With PET-MAD-S 1.6 (machine-learned potential), we obtain for Ti2W3 [C2/m, #12] a formation energy of -0.1 eV/atom.
Calculations on LaIr3B2 [P6/mmm] with GGA-PBEsol yield a formation energy of -0.7 eV/atom.
Calculations on ZrHf3O8 [I-42m, #121] with r²SCAN (remark: doubtful: it includes the strain energy of another functional's geometry) yield a formation energy of -3.8 eV/atom.
Calculations on YSc2N3 [C2/m, #12] with GGA-PBEsol yield a formation energy of -2.0 eV/atom.
Calculations on alpha-magnesium antimonide with PET-OMat-S+D3(BJ) (machine-learned potential) yield a formation energy of -0.3 eV/atom. In experiments on it, the formation enthalpy is -68 kcal/mol.
Calculations on Bi3Ca2Ba3 [P-4m2, #115] with GGA-PBEsol (remark: doubtful: it includes the strain energy of another functional's geometry) yield a formation energy of -0.6 eV/atom.
With GGA-PBE, we obtain for δ-Ni2Al3 [P-3m1, #164] a formation energy of -0.6 eV/atom. Experiment gives it a formation enthalpy of -67.5 kcal/mol (298 K).
With GGA-PBE, we obtain for NiV3C3 [Cmcm, #63] a formation energy of -0.1 eV/atom.